First-principles data

We ran PBE0-D4//rev-vdW-DF2 on solid In2(C6H12NO)2(Me)4 (C6H12NO has SMILES CC([O-])=NC(C)(C)C) (molecular crystal, space group P-1, hypothetical packing copied from the Al analogue) (remark: the same calculation in rev-vdW-DF2 missed its lab check on differences between like compounds; melting and decomposition are ignored; this method overstates metal-organics' vapor pressures, on average over tenfold) and found that its decimal logarithm of the saturated vapour pressure in Pa at 25 °C is 0.8, its decimal logarithm of the saturated vapour pressure in Pa at 75 °C is 3.3, its decimal logarithm of the saturated vapour pressure in Pa at 125 °C is 5.1 and its temperature giving 1 Torr saturation vapor pressure over the solid is 323 K. We ran rev-vdW-DF2 on solid Ga(C3H9As)Br3 (C3H9As has SMILES C[As](C)C) (P21/m phase, molecular solid, 2 formula units in each primitive cell) (remark: this method missed its lab check on differences between like compounds; melting and decomposition are ignored; this method overstates metal-organics' vapor pressures, on average over tenfold; this functional's sublimation energies depend on the pseudopotentials) and found that its decimal logarithm of the saturated vapour pressure in Pa at 25 °C is -3.5, its decimal logarithm of the saturated vapour pressure in Pa at 100 °C is 0.4, its decimal logarithm of the saturated vapour pressure in Pa at 150 °C is 2.2, its decimal logarithm of the saturated vapour pressure in Pa at 200 °C is 3.6 and its temperature giving 1 Torr saturation vapor pressure over the solid is 421 K. We ran r2SCAN+rVV10//rev-vdW-DF2 on solid C2H8ClNOSi (SMILES C[N+]1(C)O[SiH2-]1Cl) (P-1 phase, molecular solid, 2 formula units in each primitive cell) (remark: the same calculation in rev-vdW-DF2 missed its lab check on differences between like compounds; melting and decomposition are ignored; the molecule's bonding changes as it leaves the crystal) and found that its decimal logarithm of the saturated vapour pressure in Pa at -50 °C is -0.3, its decimal logarithm of the saturated vapour pressure in Pa at 0 °C is 2.5, its decimal logarithm of the saturated vapour pressure in Pa at 25 °C is 3.6, its decimal logarithm of the saturated vapour pressure in Pa at 50 °C is 4.4 and its temperature giving 1 Torr saturation vapor pressure over the solid is 265 K. When solid-phase Ir4F20 (hypothetical molecular crystal isostructural with its rhodium counterpart, space group P21/c, 2 formula units per primitive cell) is calculated with r2SCAN+rVV10//rev-vdW-DF2 (remark: the same calculation in rev-vdW-DF2 missed its lab check on differences between like compounds; melting and decomposition are ignored; the crystal's vibrations may need more k-points), the decimal logarithm of the saturated vapour pressure in Pa at 25 °C is -8.9, the decimal logarithm of the saturated vapour pressure in Pa at 50 °C is -6.8, the decimal logarithm of the saturated vapour pressure in Pa at 100 °C is -3.4, the decimal logarithm of the saturated vapour pressure in Pa at 150 °C is -0.8 and the temperature giving 1 Torr saturation vapor pressure over the solid is 501 K. When solid Al(hfac)3 (molecular crystal, space group P21/c, 4 formula units per primitive cell, hypothetical packing copied from the Cr analogue) is calculated with r2SCAN-D4//rev-vdW-DF2 (remark: the same calculation in rev-vdW-DF2 missed its lab check on differences between like compounds; melting and decomposition are ignored; this method overstates metal-organics' vapor pressures, on average over tenfold; a very soft mode may overstate the entropy and pressure), the decimal logarithm of the saturated vapour pressure in Pa at -25 °C is -2.4, the decimal logarithm of the saturated vapour pressure in Pa at 25 °C is 1.8, the decimal logarithm of the saturated vapour pressure in Pa at 75 °C is 4.8 and the temperature giving 1 Torr saturation vapor pressure over the solid is 303 K. When solid Sb2Cl10 (SMILES [Cl][Sb-]1([Cl])([Cl])([Cl])[Cl+][Sb-]([Cl])([Cl])([Cl])([Cl])[Cl+]1) (molecular crystal, space group P21/c, 4 formula units per primitive cell) is calculated with rev-vdW-DF2 (remark: this method missed its lab check on differences between like compounds; melting and decomposition are ignored; this functional's sublimation energies depend on the pseudopotentials), the decimal logarithm of the saturated vapour pressure in Pa at -25 °C is -1.0, the decimal logarithm of the saturated vapour pressure in Pa at 25 °C is 1.7, the decimal logarithm of the saturated vapour pressure in Pa at 75 °C is 3.6 and the temperature giving 1 Torr saturation vapor pressure over the solid is 309 K. We ran PBE0-D4//rev-vdW-DF2 on solid Zn2(C6H14NO)2(Et)2 (C6H14NO has SMILES CC([O-])CCN(C)C) (P-1 phase, molecular solid, 2 formula units in each primitive cell) (remark: the same calculation in rev-vdW-DF2 missed its lab check on differences between like compounds; melting and decomposition are ignored; this method overstates metal-organics' vapor pressures, on average over tenfold; the volume may be wrong, to judge by measurements) and found that its decimal logarithm of the saturated vapour pressure in Pa at 25 °C is -1.4, its decimal logarithm of the saturated vapour pressure in Pa at 125 °C is 3.5, its decimal logarithm of the saturated vapour pressure in Pa at 175 °C is 5.1, its decimal logarithm of the saturated vapour pressure in Pa at 225 °C is 6.3 and its temperature giving 1 Torr saturation vapor pressure over the solid is 364 K. We ran r2SCAN+rVV10//rev-vdW-DF2 on solid In(iPr-guan)3 (P-1 phase, molecular solid, 2 formula units in each primitive cell) (remark: the same calculation in rev-vdW-DF2 missed its lab check on differences between like compounds; melting and decomposition are ignored) and found that its decimal logarithm of the saturated vapour pressure in Pa at 25 °C is -9.2, its decimal logarithm of the saturated vapour pressure in Pa at 150 °C is -1.1, its decimal logarithm of the saturated vapour pressure in Pa at 200 °C is 0.9, its decimal logarithm of the saturated vapour pressure in Pa at 250 °C is 2.5 and its temperature giving 1 Torr saturation vapor pressure over the solid is 509 K. When solid Ni(C4H11NO)(acac)2 (C4H11NO has SMILES CN(C)CCO) (molecular crystal, space group P-1, 2 formula units per primitive cell) is calculated with r2SCAN+rVV10//rev-vdW-DF2 (remark: the same calculation in rev-vdW-DF2 missed its lab check on differences between like compounds; melting and decomposition are ignored), the decimal logarithm of the saturated vapour pressure in Pa at 25 °C is -7.9, the decimal logarithm of the saturated vapour pressure in Pa at 125 °C is -1.1, the decimal logarithm of the saturated vapour pressure in Pa at 175 °C is 1.2, the decimal logarithm of the saturated vapour pressure in Pa at 225 °C is 3.0 and the temperature giving 1 Torr saturation vapor pressure over the solid is 473 K. When solid Ga2(dmae)2Cl4 (P21/c phase, molecular solid, 2 formula units in each primitive cell) is calculated with PBE0-D4//rev-vdW-DF2 (remark: the same calculation in rev-vdW-DF2 missed its lab check on differences between like compounds; melting and decomposition are ignored; this method overstates metal-organics' vapor pressures, on average over tenfold), the decimal logarithm of the saturated vapour pressure in Pa at 25 °C is -7.0, the decimal logarithm of the saturated vapour pressure in Pa at 175 °C is 0.8, the decimal logarithm of the saturated vapour pressure in Pa at 225 °C is 2.4, the decimal logarithm of the saturated vapour pressure in Pa at 275 °C is 3.6 and the temperature giving 1 Torr saturation vapor pressure over the solid is 489 K. When solid Hf(C5H4SiMe3)(C7H7) (C5H4SiMe3 has SMILES C[Si](C)(C)c1cc[cH-]c1, C7H7 has SMILES C1=CC=C[CH-]C=C1) (hypothetical molecular crystal isostructural with its zirconium counterpart, space group P21/c, 4 formula units per primitive cell) is calculated with r2SCAN-D4//rev-vdW-DF2 (remark: the same calculation in rev-vdW-DF2 missed its lab check on differences between like compounds; melting and decomposition are ignored; this method overstates metal-organics' vapor pressures, on average over tenfold), the decimal logarithm of the saturated vapour pressure in Pa at 25 °C is -0.4, the decimal logarithm of the saturated vapour pressure in Pa at 75 °C is 2.1, the decimal logarithm of the saturated vapour pressure in Pa at 125 °C is 3.9, the decimal logarithm of the saturated vapour pressure in Pa at 175 °C is 5.3 and the temperature giving 1 Torr saturation vapor pressure over the solid is 349 K. We ran rev-vdW-DF2 on solid Pd(C9H12F6NO2)2 (C9H12F6NO2 has SMILES COCCN=C(C)CC([O-])(C(F)(F)F)C(F)(F)F) (molecular solid, P-1, 1 f.u. per primitive cell) (remark: this method missed its lab check on differences between like compounds; melting and decomposition are ignored; this method overstates metal-organics' vapor pressures, on average over tenfold; this functional's sublimation energies depend on the pseudopotentials) and found that its decimal logarithm of the saturated vapour pressure in Pa at 25 °C is -8.4, its decimal logarithm of the saturated vapour pressure in Pa at 175 °C is 0.7, its decimal logarithm of the saturated vapour pressure in Pa at 225 °C is 2.5, its decimal logarithm of the saturated vapour pressure in Pa at 275 °C is 4.0 and its temperature giving 1 Torr saturation vapor pressure over the solid is 486 K. When solid Rh(C8H12)(C9H7) (C8H12 has SMILES CC1=C(C)C(C)=C1C, C9H7 has SMILES c1cc[c-]2cccc2c1) (molecular crystal, space group P21, 2 formula units per primitive cell, hypothetical packing copied from the Co analogue) is calculated with rev-vdW-DF2 (remark: this method missed its lab check on differences between like compounds; melting and decomposition are ignored; this method overstates metal-organics' vapor pressures, on average over tenfold; this functional's sublimation energies depend on the pseudopotentials), the decimal logarithm of the saturated vapour pressure in Pa at 25 °C is -0.3, the decimal logarithm of the saturated vapour pressure in Pa at 75 °C is 2.1, the decimal logarithm of the saturated vapour pressure in Pa at 125 °C is 3.9 and the temperature giving 1 Torr saturation vapor pressure over the solid is 348 K. When solid-phase TiBr4 (molecular crystal, space group Pa-3, 8 formula units per primitive cell) is calculated with PBE0-D4//rev-vdW-DF2 (remark: the same calculation in rev-vdW-DF2 missed its lab check on differences between like compounds; melting and decomposition are ignored), the decimal logarithm of the saturated vapour pressure in Pa at -50 °C is -2.5, the decimal logarithm of the saturated vapour pressure in Pa at 0 °C is 0.5, the decimal logarithm of the saturated vapour pressure in Pa at 25 °C is 1.6, the decimal logarithm of the saturated vapour pressure in Pa at 50 °C is 2.5 and the temperature giving 1 Torr saturation vapor pressure over the solid is 313 K. We ran r2SCAN-D4//rev-vdW-DF2 on solid Ru(C6H4F3S)(C5H5) (molecular crystal, space group P-1, 2 formula units per primitive cell) (remark: the same calculation in rev-vdW-DF2 missed its lab check on differences between like compounds; melting and decomposition are ignored; this method overstates metal-organics' vapor pressures, on average over tenfold) and found that its decimal logarithm of the saturated vapour pressure in Pa at 25 °C is 1.6, its decimal logarithm of the saturated vapour pressure in Pa at 75 °C is 3.7, its decimal logarithm of the saturated vapour pressure in Pa at 125 °C is 5.2 and its temperature giving 1 Torr saturation vapor pressure over the solid is 309 K. When solid In(py)Br3 (molecular crystal, orthorhombic, Pbca, Z = 8) is calculated with rev-vdW-DF2 (remark: this method missed its lab check on differences between like compounds; melting and decomposition are ignored; this method overstates metal-organics' vapor pressures, on average over tenfold; the crystal's structure is less sure, from a coarse mesh; a very soft mode may overstate the entropy and pressure; this functional's sublimation energies depend on the pseudopotentials), the decimal logarithm of the saturated vapour pressure in Pa at 25 °C is -3.9, the decimal logarithm of the saturated vapour pressure in Pa at 100 °C is 0.0, the decimal logarithm of the saturated vapour pressure in Pa at 150 °C is 1.8, the decimal logarithm of the saturated vapour pressure in Pa at 200 °C is 3.3 and the temperature giving 1 Torr saturation vapor pressure over the solid is 432 K. We ran r2SCAN+rVV10//rev-vdW-DF2 on solid C3H12BN (SMILES [BH3-][N+](C)(C)C) (molecular solid, R3m, 1 f.u. per primitive cell) (remark: the same calculation in rev-vdW-DF2 missed its lab check on differences between like compounds; melting and decomposition are ignored) and found that its decimal logarithm of the saturated vapour pressure in Pa at 0 °C is 0.4, its decimal logarithm of the saturated vapour pressure in Pa at 25 °C is 1.5, its decimal logarithm of the saturated vapour pressure in Pa at 50 °C is 2.4, its decimal logarithm of the saturated vapour pressure in Pa at 100 °C is 3.9 and its temperature giving 1 Torr saturation vapor pressure over the solid is 315 K. We ran PBE0-D4//rev-vdW-DF2 on solid Ga(C9H11F6N2O)(Me)2 (C9H11F6N2O has SMILES CN(C)CCN=C(C=C([O-])C(F)(F)F)C(F)(F)F) (molecular crystal, space group P21/c, 4 formula units per primitive cell, hypothetical packing copied from the In analogue, an ordered model of a disordered crystal) (remark: the same calculation in rev-vdW-DF2 missed its lab check on differences between like compounds; melting and decomposition are ignored; this method overstates metal-organics' vapor pressures, on average over tenfold) and found that its decimal logarithm of the saturated vapour pressure in Pa at 25 °C is 1.9, its decimal logarithm of the saturated vapour pressure in Pa at 75 °C is 4.0, its decimal logarithm of the saturated vapour pressure in Pa at 125 °C is 5.6 and its temperature giving 1 Torr saturation vapor pressure over the solid is 303 K. We ran PBE0-D4//rev-vdW-DF2 on solid C8H18Cl4Si2 (SMILES CC(C)(C)[Si](Cl)(Cl)[Si](Cl)(Cl)C(C)(C)C) (molecular solid, P-1, 1 f.u. per primitive cell) (remark: the same calculation in rev-vdW-DF2 missed its lab check on differences between like compounds; melting and decomposition are ignored) and found that its decimal logarithm of the saturated vapour pressure in Pa at 25 °C is 2.0, its decimal logarithm of the saturated vapour pressure in Pa at 50 °C is 3.1, its decimal logarithm of the saturated vapour pressure in Pa at 100 °C is 4.8, its decimal logarithm of the saturated vapour pressure in Pa at 150 °C is 6.1 and its temperature giving 1 Torr saturation vapor pressure over the solid is 300 K. We ran rev-vdW-DF2 on solid Sn(OCH2tBu)2 (molecules joined by long bonds, space group P1, 2 formula units per primitive cell) (remark: this method missed its lab check on differences between like compounds; melting and decomposition are ignored; this method overstates metal-organics' vapor pressures, on average over tenfold; the molecule's bonding changes as it leaves the crystal; this functional's sublimation energies depend on the pseudopotentials) and found that its decimal logarithm of the saturated vapour pressure in Pa at 25 °C is -10.9, its decimal logarithm of the saturated vapour pressure in Pa at 225 °C is 0.8, its decimal logarithm of the saturated vapour pressure in Pa at 275 °C is 2.4, its decimal logarithm of the saturated vapour pressure in Pa at 325 °C is 3.7 and its temperature giving 1 Torr saturation vapor pressure over the solid is 540 K. When solid Zr2(C6H15NSi)2(NMe2)4 (C6H15NSi has SMILES CC(C)(C)[Si](C)(C)[N-2]) (P21/c phase, molecular solid, 2 formula units in each primitive cell) is calculated with r2SCAN-D4//rev-vdW-DF2 (remark: the same calculation in rev-vdW-DF2 missed its lab check on differences between like compounds; melting and decomposition are ignored; this method overstates metal-organics' vapor pressures, on average over tenfold; a very soft mode may overstate the entropy and pressure), the decimal logarithm of the saturated vapour pressure in Pa at 25 °C is -3.0, the decimal logarithm of the saturated vapour pressure in Pa at 100 °C is 1.6, the decimal logarithm of the saturated vapour pressure in Pa at 150 °C is 3.8, the decimal logarithm of the saturated vapour pressure in Pa at 200 °C is 5.5 and the temperature giving 1 Torr saturation vapor pressure over the solid is 383 K. We ran r2SCAN+rVV10//rev-vdW-DF2 on solid In2(C2H6NO)2(Me)4 (C2H6NO has SMILES CN(C)[O-]) (hypothetical molecular crystal isostructural with its gallium counterpart, space group P21/c, 2 formula units per primitive cell) (remark: the same calculation in rev-vdW-DF2 missed its lab check on differences between like compounds; melting and decomposition are ignored; the real compound may be bridged, and far less volatile) and found that its decimal logarithm of the saturated vapour pressure in Pa at 25 °C is -2.1, its decimal logarithm of the saturated vapour pressure in Pa at 75 °C is 0.7, its decimal logarithm of the saturated vapour pressure in Pa at 125 °C is 2.7 and its temperature giving 1 Torr saturation vapor pressure over the solid is 382 K. We ran PBE0-D4//rev-vdW-DF2 on solid Ga2(NEt2)2(tBu)2Cl2 (molecular solid, P-1, 1 f.u. per primitive cell) (remark: the same calculation in rev-vdW-DF2 missed its lab check on differences between like compounds; melting and decomposition are ignored; this method overstates metal-organics' vapor pressures, on average over tenfold; a very soft mode may overstate the entropy and pressure) and found that its decimal logarithm of the saturated vapour pressure in Pa at 25 °C is -2.8, its decimal logarithm of the saturated vapour pressure in Pa at 150 °C is 3.1, its decimal logarithm of the saturated vapour pressure in Pa at 200 °C is 4.6, its decimal logarithm of the saturated vapour pressure in Pa at 250 °C is 5.8 and its temperature giving 1 Torr saturation vapor pressure over the solid is 395 K. When solid-phase InBr3 (layered form in space group C2/m, primitive cell containing 2 formula units) is calculated with r2SCAN-D4//rev-vdW-DF2 (remark: the same calculation in rev-vdW-DF2 missed its lab check on differences between like compounds; melting and decomposition are ignored; the volume may be wrong, to judge by measurements), the decimal logarithm of the saturated vapour pressure in Pa at 25 °C is -8.6, the decimal logarithm of the saturated vapour pressure in Pa at 200 °C is 0.5, the decimal logarithm of the saturated vapour pressure in Pa at 250 °C is 2.1, the decimal logarithm of the saturated vapour pressure in Pa at 300 °C is 3.4 and the temperature giving 1 Torr saturation vapor pressure over the solid is 524 K. We ran rev-vdW-DF2 on solid Cr(C5H7O2)3 (P21/c phase, molecular solid, 4 formula units in each primitive cell) (remark: this method missed its lab check on differences between like compounds; melting and decomposition are ignored; this method overstates metal-organics' vapor pressures, on average over tenfold; this functional's sublimation energies depend on the pseudopotentials) and found that its decimal logarithm of the saturated vapour pressure in Pa at 25 °C is -4.4, its decimal logarithm of the saturated vapour pressure in Pa at 75 °C is -1.0, its decimal logarithm of the saturated vapour pressure in Pa at 125 °C is 1.6, its decimal logarithm of the saturated vapour pressure in Pa at 175 °C is 3.6 and its temperature giving 1 Torr saturation vapor pressure over the solid is 410 K. When solid Al2(OtBu)6 (molecular crystal, space group P-1, 1 formula unit per primitive cell, hypothetical packing copied from the In analogue, an ordered model of a disordered crystal) is calculated with PBE0-D4//rev-vdW-DF2 (remark: the same calculation in rev-vdW-DF2 missed its lab check on differences between like compounds; melting and decomposition are ignored; this method overstates metal-organics' vapor pressures, on average over tenfold), the decimal logarithm of the saturated vapour pressure in Pa at 25 °C is -0.3, the decimal logarithm of the saturated vapour pressure in Pa at 100 °C is 3.5, the decimal logarithm of the saturated vapour pressure in Pa at 150 °C is 5.3, the decimal logarithm of the saturated vapour pressure in Pa at 200 °C is 6.7 and the temperature giving 1 Torr saturation vapor pressure over the solid is 341 K. When solid Co(iPr-amd)2 (molecular crystal, space group C2/c, 2 formula units per primitive cell, an ordered model of a disordered crystal) is calculated with r2SCAN-D4//rev-vdW-DF2 (remark: the same calculation in rev-vdW-DF2 missed its lab check on differences between like compounds; melting and decomposition are ignored; this method overstates metal-organics' vapor pressures, on average over tenfold), the decimal logarithm of the saturated vapour pressure in Pa at 25 °C is 1.4, the decimal logarithm of the saturated vapour pressure in Pa at 75 °C is 4.0, the decimal logarithm of the saturated vapour pressure in Pa at 125 °C is 6.0 and the temperature giving 1 Torr saturation vapor pressure over the solid is 311 K. We ran r2SCAN-D4//rev-vdW-DF2 on solid Si3O3Cl6 (SMILES Cl[Si]1(Cl)O[Si](Cl)(Cl)O[Si](Cl)(Cl)O1) (molecular crystal, space group P-1, 2 formula units per primitive cell) (remark: the same calculation in rev-vdW-DF2 missed its lab check on differences between like compounds; melting and decomposition are ignored) and found that its decimal logarithm of the saturated vapour pressure in Pa at -25 °C is 0.5, its decimal logarithm of the saturated vapour pressure in Pa at 25 °C is 3.1, its decimal logarithm of the saturated vapour pressure in Pa at 75 °C is 4.9 and its temperature giving 1 Torr saturation vapor pressure over the solid is 277 K. We ran rev-vdW-DF2 on solid In(C7H13N2)(Me)2 (C7H13N2 has SMILES CN=C(C)C=C(C)[N-]C) (molecular crystal, space group P21212, hypothetical packing copied from the Al analogue) (remark: this method missed its lab check on differences between like compounds; melting and decomposition are ignored; this method overstates metal-organics' vapor pressures, on average over tenfold; the real compound may be bridged, and far less volatile; a very soft mode may overstate the entropy and pressure; this functional's sublimation energies depend on the pseudopotentials) and found that its decimal logarithm of the saturated vapour pressure in Pa at 25 °C is 0.0, its decimal logarithm of the saturated vapour pressure in Pa at 75 °C is 2.3, its decimal logarithm of the saturated vapour pressure in Pa at 125 °C is 4.1 and its temperature giving 1 Torr saturation vapor pressure over the solid is 343 K. We ran PBE0-D4//rev-vdW-DF2 on solid Rh(cod)(C5H5) (molecular crystal, space group P21/c, 4 formula units per primitive cell, hypothetical packing copied from the Co analogue) (remark: the same calculation in rev-vdW-DF2 missed its lab check on differences between like compounds; melting and decomposition are ignored; this method overstates metal-organics' vapor pressures, on average over tenfold; a very soft mode may overstate the entropy and pressure) and found that its decimal logarithm of the saturated vapour pressure in Pa at 25 °C is 0.3, its decimal logarithm of the saturated vapour pressure in Pa at 50 °C is 1.5, its decimal logarithm of the saturated vapour pressure in Pa at 100 °C is 3.4, its decimal logarithm of the saturated vapour pressure in Pa at 150 °C is 4.9 and its temperature giving 1 Torr saturation vapor pressure over the solid is 338 K. When solid Ta(NtBu)(NMe2)3 (molecular crystal, R-3, Z = 2 per primitive cell, hypothetical packing taken from the Nb analogue, ordered model of a disordered structure) is calculated with rev-vdW-DF2 (remark: this method missed its lab check on differences between like compounds; melting and decomposition are ignored; this method overstates metal-organics' vapor pressures, on average over tenfold; this functional's sublimation energies depend on the pseudopotentials), the decimal logarithm of the saturated vapour pressure in Pa at 25 °C is -0.6, the decimal logarithm of the saturated vapour pressure in Pa at 75 °C is 1.9, the decimal logarithm of the saturated vapour pressure in Pa at 125 °C is 3.7 and the temperature giving 1 Torr saturation vapor pressure over the solid is 354 K. We ran PBE0-D4//rev-vdW-DF2 on solid Ga(C7H9N)Cl3 (C7H9N has SMILES Cc1cncc(C)c1) (P-1 phase, molecular solid, 2 formula units in each primitive cell) (remark: the same calculation in rev-vdW-DF2 missed its lab check on differences between like compounds; melting and decomposition are ignored; this method overstates metal-organics' vapor pressures, on average over tenfold; a very soft mode may overstate the entropy and pressure) and found that its decimal logarithm of the saturated vapour pressure in Pa at 25 °C is -3.7, its decimal logarithm of the saturated vapour pressure in Pa at 100 °C is 0.4, its decimal logarithm of the saturated vapour pressure in Pa at 150 °C is 2.3, its decimal logarithm of the saturated vapour pressure in Pa at 200 °C is 3.8 and its temperature giving 1 Torr saturation vapor pressure over the solid is 417 K.